Computed values

formula	space group	functional	energy of formation [eV per atom]
Sc4RuCo	I422, #97	PBEsol	-0.34